First-principles data

With LDA, we obtain for B$_2$NAs (P$\bar{4}$m2) a single-crystal elastic constant C44 of 210.7 GPa, a VRH Poisson's ratio of 0.164, an empirically predicted hardness H$_V$ of 27.75 GPa, a v$_L$ (polycrystal) of 9.630 km/s, a S-wave velocity of the polycrystalline material of 6.107 km/s and a Debye temperature Θ$_D$ from the average sound velocity of 950.5 K. Calculations on Zn$_3$STe$_2$ (P3m1) with PET-OMAD-S+D3(BJ) (machine-learned potential) yield a single-crystal elastic constant C44 of 21.80 GPa, a VRH Poisson's ratio of 0.314, a v$_L$ (polycrystal) of 4.126 km/s, a S-wave velocity of the polycrystalline material of 2.150 km/s and a Debye temperature Θ$_D$ from the average sound velocity of 247.9 K. Calculations on Ti$_2$Al$_3$C$_4$ (P6$_3$/mmc) with MACE-MPA-0 (machine-learned potential) yield a single-crystal elastic constant C44 of 133.8 GPa, a VRH Poisson's ratio of 0.256, a v$_L$ (polycrystal) of 10.11 km/s, a S-wave velocity of the polycrystalline material of 5.787 km/s and a Debye temperature Θ$_D$ from the average sound velocity of 863.1 K. With PET-OMat-S (machine-learned potential), we obtain for HfZrMoN$_3$ (P$\bar{3}$m1) a single-crystal elastic constant C44 of 176.5 GPa, a VRH Poisson's ratio of 0.340, a v$_L$ (polycrystal) of 6.168 km/s, a S-wave velocity of the polycrystalline material of 3.040 km/s and a Debye temperature Θ$_D$ from the average sound velocity of 453.0 K. With PET-OMat-S (machine-learned potential), we obtain for V$_3$InO$_6$ (R3) a single-crystal elastic constant C44 of 69.44 GPa, a VRH Poisson's ratio of 0.341, a v$_L$ (polycrystal) of 7.176 km/s, a S-wave velocity of the polycrystalline material of 3.525 km/s and a Debye temperature Θ$_D$ from the average sound velocity of 524.8 K. Calculations on Ga2Al3P2As3 (R3m) with GFN1-xTB (tight binding) yield a single-crystal elastic constant C44 of 28.02 GPa. With SevenNet-l3i5 (machine-learned potential), we obtain for AgNiAl (R3m) a single-crystal elastic constant C44 of 34.84 GPa, a VRH Poisson's ratio of 0.397, a v$_L$ (polycrystal) of 4.740 km/s, a S-wave velocity of the polycrystalline material of 1.957 km/s and a Debye temperature Θ$_D$ from the average sound velocity of 265.6 K. Calculations on NbSnO$_4$ (R$\bar{3}$m) with SevenNet-l3i5 (machine-learned potential) yield a single-crystal elastic constant C44 of 109.7 GPa, a VRH Poisson's ratio of 0.279, a v$_L$ (polycrystal) of 5.724 km/s, a S-wave velocity of the polycrystalline material of 3.170 km/s and a Debye temperature Θ$_D$ from the average sound velocity of 466.4 K. Calculations on Ga$_7$P$_4$As$_2$Sb (R3m) with PET-OMAD-S+D3(BJ) (machine-learned potential) yield a single-crystal elastic constant C44 of 33.11 GPa. With MACE-MPA-0 (machine-learned potential), we obtain for SnSi$_5$C$_6$ (P3m1) a single-crystal elastic constant C44 of 105.7 GPa. Calculations on CoAg$_2$Cu$_5$ (P3m1) with PET-OMat-S (machine-learned potential) yield a single-crystal elastic constant C44 of 34.39 GPa. Experiment gives ZnSnAs2 (I-42d) a transverse speed of sound of 2.49 km/s and a Debye temperature of 271 K (chalcopyrite). Calculations on chalcopyrite ZnSnAs$_2$ (I$\bar{4}$2d) with PBEsol yield a single-crystal elastic constant C44 of 42.14 GPa, a VRH Poisson's ratio of 0.277, a v$_L$ (polycrystal) of 4.331 km/s, a S-wave velocity of the polycrystalline material of 2.405 km/s and a Debye temperature Θ$_D$ from the average sound velocity of 272.5 K. Calculations on Co$_3$Cu$_4$Ti (P3m1) with SevenNet-0 (machine-learned potential) yield a single-crystal elastic constant C44 of 20.20 GPa. Calculations on Zr$_4$AlSn (P$\bar{6}$m2) with PET-OMAD-S (machine-learned potential) yield a single-crystal elastic constant C44 of 45.93 GPa, a VRH Poisson's ratio of 0.292, a v$_L$ (polycrystal) of 5.031 km/s, a S-wave velocity of the polycrystalline material of 2.727 km/s and a Debye temperature Θ$_D$ from the average sound velocity of 329.9 K. With MACE-MPA-0+D3(BJ) (machine-learned potential), we obtain for MgSn3O4 (P4mm) a single-crystal elastic constant C44 of 7.86 GPa and a VRH Poisson's ratio of 0.332. With MACE-MPA-0 (machine-learned potential), we obtain for Ba$_2$LaSbO$_6$ (R$\bar{3}$) a single-crystal elastic constant C44 of 48.53 GPa.